Computed values

crystal	space group	theory	V/N [Å3/atom]
YZn3P3	P63/mmc	GGA-PBEsol	19